Computed values

an O vacancy with added S near the interface of amorphous Al2O3 on amorphous In3GaZn2O8, 0.4 Å into the amorphous In3GaZn2O8 from interface 1; r²SCAN (remark: one site in one model; one charge is only metastable; the glass itself may hold the carrier; includes a wider rearrangement of the stack; the same calculation in HSE06 missed its lab check); E(+2/+1) − EV, with EV of amorphous In3GaZn2O8 1.47 eV
Al on In's site with added H near the interface of amorphous HfO2 on amorphous In3GaZn2O8, 3.3 Å into the amorphous In3GaZn2O8 from interface 1; HSE (remark: one site in one model; the glass itself may hold the carrier; includes a wider rearrangement of the stack; its depth differs with its charge; this method missed its lab check); E(+3/+1) − EV, with EV of amorphous In3GaZn2O8 0.59 eV